{"compound": "Si5C3Ge2", "space_group": "I-4m2", "system": "-1.6% biaxial strain in the (001) plane", "method": "PBEsol", "average volume per atom [Å3/atom]": 13.5}
{"compound": "monoclinic Hf4S5Te3", "space_group": "Pm", "system": "under uniaxial strain of -1.5% in the [010] direction", "method": "PBE+D3(BJ)", "average volume per atom [Å3/atom]": 24.4}
{"compound": "trigonal RuIrCo intermetallic", "space_group": "P3m1", "system": "P = 6 GPa", "method": "PBEsol", "average volume per atom [Å3/atom]": 12.5}
{"compound": "ZrTa2C3", "space_group": "P-3m1", "method": "PBEsol", "average volume per atom [Å3/atom]": 11.5}